Computed values

WRh3 (10-10) (space group P6_3/mmc, No. 194), 9.4 Å thick film / r²SCAN+SOC / average DOS within approximately ±0.2 eV of the Fermi level: 0.939 states/eV per atom
Hf2ZrCoCu2Al3 (010) (space group Amm2, No. 38), 5.6 Å thick film / r²SCAN / average DOS within approximately ±0.2 eV of the Fermi level: 0.704 states/eV per atom
BaZn2Sb2 (space group P4/nmm), (100) surface, 12.6 Å film / LDA (remark: doubtful) / average DOS within approximately ±0.2 eV of the Fermi level: 0.383 states/eV per atom
NbCoSi (001) (space group P4/nmm, No. 129), 18.5 Å thick film / HSE06 / average DOS within approximately ±0.2 eV of the Fermi level: 0.297 states/eV per atom